First-principles data

NaBC (P63/mmc, hexagonal) by HSEsol -> calculated smallest valence-to-conduction band gap at the same k-point 1.764 eV
BaZnOSe (P63mc, hexagonal), on the lattice of BaZnOS by evGW0@r2SCAN -> calculated smallest valence-to-conduction band gap at the same k-point 3.933 eV